First-principles data

TiNb₂ in P6₃/mmc was studied in MS-PBEl (remark: doubtful: the cell and its end members may not have kept one structure), where its energy of mixing from Ti and Nb in the P6/mmm structure equals 4.660 meV/atom.

TiNb5 in P-6m2 was studied in HISS (remark: doubtful: the cell and its end members may not have kept one structure), where its energy of mixing from Ti and Nb in the P6/mmm structure equals 16.94 meV/atom.

Within RPA@r2SCAN, Ti5Nb in P6/mmm (remark: doubtful: the cell and its end members may not have kept one structure) is found to have an energy of mixing from Ti and Nb in the P6/mmm structure of 19.79 meV/atom.